Computed values

formula & system & functional & remark & adsorption energy (negative if bound) [eV] \\
\hline
ClF adsorbate on the (101) surface of α-cristobalite SiO2 with a single silanol coverage of 4.9 per nm² & coverage 0.61 × 10¹⁴ cm⁻², molecular state & r2SCAN+rVV10 & this method missed its lab check & -0.55 \\
SiMe3(OMe) adsorbed on hydroxylated monoclinic HfO2(-111), with 2.3 terminal OH and 2.3 bridging OH per nm² & coverage 0.76 × 10¹⁴ cm⁻², molecular state & ωB97M-V//r2SCAN+rVV10 & not checked against measurements; at best metastable, as a reacted form is lower in r2SCAN+rVV10 & -1.46 \\
MgCp2 adsorbed on Si(110), with one H on each top Si atom & coverage 0.80 × 10¹⁴ cm⁻², molecular state & ωB97M-V//r2SCAN+rVV10 & not checked against measurements & -0.49 \\
HCl on Mo(321) & - & r2SCAN+rVV10//rev-vdW-DF2 & the same calculation in rev-vdW-DF2 missed its lab check; some starts fell apart, so it may be short-lived & -0.52 \\
Mn(EtCp)2 adsorbed on hydroxylated α-Al2O3(0001), with 15.3 bridging OH per nm² & coverage 0.73 × 10¹⁴ cm⁻², molecular state & ωB97M-V//r2SCAN+rVV10 & not checked against measurements & -1.12 \\